First-principles data

NiAs-type SnCu (space group P63/mmc) was studied in DFT (LDA), where its density of electronic states g(E) within roughly 0.2 eV on either side of the Fermi level equals 0.301 states/eV per atom, its ⟨v_F⟩ equals 11.55 10⁵ m/s, its Drude plasma energy ħω_p averaged over directions equals 8.355 eV, its ħω_p,ab equals 8.683 eV, its c-axis Drude plasma frequency equals 7.657 eV and its directionally averaged resistivity–mean free path product equals 8.854 10⁻¹⁶ Ω m².
TaNbC (space group P3m1, no. 156) (constrained to the TaNbN lattice) was studied in DFT-r2SCAN, where its density of electronic states g(E) within roughly 0.2 eV on either side of the Fermi level equals 0.246 states/eV per atom and its ⟨v_F⟩ equals 4.120 10⁵ m/s.
omega-phase titanium was studied in DFT-r2SCAN, where its density of electronic states g(E) within roughly 0.2 eV on either side of the Fermi level equals 0.788 states/eV per atom and its ⟨v_F⟩ equals 2.210 10⁵ m/s.
Within DFT-r2SCAN, Ta2Mo3 (space group R-3m, no. 166) is found to have a density of electronic states g(E) within roughly 0.2 eV on either side of the Fermi level of 0.440 states/eV per atom, an arithmetic mean of the Voigt and Reuss shear moduli of 103.2 GPa, a Young's modulus (Voigt–Reuss–Hill average) of 271.8 GPa, an elastic stiffness c11 of 381.5 GPa, an elastic stiffness c12 of 173.1 GPa and an elastic stiffness c13 of 196.0 GPa.